Computed values

crystal & case & theory & remark & result \\
\hline
the aqueous oxidation of the Ge-H bond of GeH(SiH3)F-H (a cluster model of SiGe) by H2O2 & 3 further explicit waters, etchant at 1 mol/L, multistep oxidation & r2SCAN-D4/SMD//B3LYP-D4 & this method missed its lab check; ωB97M-V's barriers for Ge and SiGe are far above those from measured etch rates & overall free-energy barrier ΔG‡ (25 °C, largest climb from the reactants or any earlier minimum) 96.8 kJ/mol; lg(k/s⁻¹) per bond from Eyring theory at 25 °C and c(etchant) = 1 mol/L -4.2 \\
neutral Ge–Si bond hydrolysis in Ge(GeH3)(SiH3)(OH)–SiH3 (SiGe cluster model) in water & +3 explicit H2O, pure H2O, direct, no adduct, not the lowest path found & ωB97M-V/C-PCM//B3LYP-D4 & this method missed its lab check; rough, as a constrained structure stands in for a saddle; ωB97M-V's barriers for Ge and SiGe are far above those from measured etch rates & overall free-energy barrier ΔG‡ (25 °C, largest climb from the reactants or any earlier minimum) 186.8 kJ/mol \\